formula, system, method, remark, result
gaseous SeI3⁺, cation of: selenium triiodide, ωB97M-V//ωB97X-D3(BJ), -, ground-state spin multiplicity (2S + 1) 1
gaseous WO, -, ωB97M-V//PBE0-D3(BJ), spin-orbit coupling is treated only roughly; a ground state's spin is unsure, ground-state multiplicity 3
gaseous SnEtCl, name: chloro(ethyl)tin, ωB97M-V//ωB97X-D3(BJ), -, ground-state spin multiplicity (2S + 1) 1
gaseous GaHCl⁻, anion of: chlorohydridogallium, ωB97M-V//ωB97X-D3(BJ), -, ground-state spin multiplicity (2S + 1) 1
gaseous OsF5⁺, cation of: osmium pentafluoride, ωB97M-V//ωB97X-D3(BJ), -, ground-state spin multiplicity (2S + 1) 3
gaseous CrBr3, -, ωB97M-V//PBE0-D3(BJ), -, ground-state multiplicity 4
gaseous CoClBr2⁺, "rearranged, cation of: dibromochlorocobalt", ωB97M-V//ωB97X-D3(BJ), an electronic state is unsure, ground-state spin multiplicity (2S + 1) 4
gaseous Cr(PF3)2⁺, cation of: bis(trifluorophosphine)chromium, ωB97M-V//ωB97X-D3(BJ), -, ground-state spin multiplicity (2S + 1) 6
gaseous Si(NSi2H6), name: (disilylamido)silicon, ωB97M-V//ωB97X-D3(BJ), -, ground-state spin multiplicity (2S + 1) 2
gaseous P(NMe2), -, ωB97M-V//PBE0-D3(BJ), -, ground-state multiplicity 1
gaseous Os(CO)5, -, ωB97M-V//PBE0-D3(BJ), -, ground-state multiplicity 1
gaseous WF3⁺, cation of: tungsten trifluoride, ωB97M-V//ωB97X-D3(BJ), a ground state's spin is unsure; spin-contaminated, ground-state spin multiplicity (2S + 1) 1
gaseous BCl2, -, ωB97M-V//ωB97X-D3(BJ), -, spin multiplicity of the ground state 2
gaseous Ge(NMe2)3, -, ωB97M-V//PBE0-D3(BJ), -, ground-state multiplicity 2
gaseous MoO(OMe), name: methoxooxomolybdenum, ωB97M-V//ωB97X-D3(BJ), -, ground-state spin multiplicity (2S + 1) 4
gaseous IrBr(CO)⁺, cation of: bromo(carbonyl)iridium, ωB97M-V//ωB97X-D3(BJ), -, ground-state spin multiplicity (2S + 1) 2
gaseous CoHI(CO)2(NO), -, ωB97M-V//ωB97X-D3(BJ), spin-contaminated, spin multiplicity of the ground state 1
gaseous IrOCl4⁻, anion of: tetrachlorooxoiridium, ωB97M-V//ωB97X-D3(BJ), -, ground-state spin multiplicity (2S + 1) 3
gaseous Co(PF3)3⁺, cation of: tris(trifluorophosphine)cobalt, ωB97M-V//ωB97X-D3(BJ), -, ground-state spin multiplicity (2S + 1) 3
gaseous SnEt3⁺, cation of: triethyltin, ωB97M-V//ωB97X-D3(BJ), -, ground-state spin multiplicity (2S + 1) 1
gaseous MoF3(NH2)⁺, cation of: amidotrifluoromolybdenum, ωB97M-V//ωB97X-D3(BJ), -, ground-state spin multiplicity (2S + 1) 2
gaseous FeH2(CO)2, name: dicarbonyldihydridoiron, ωB97M-V//ωB97X-D3(BJ), -, ground-state spin multiplicity (2S + 1) 3
gaseous MoHCl3, -, ωB97M-V//PBE0-D3(BJ), -, ground-state multiplicity 3
gaseous Nb(OH)2⁺, cation of: dihydroxoniobium, ωB97M-V//ωB97X-D3(BJ), -, ground-state spin multiplicity (2S + 1) 3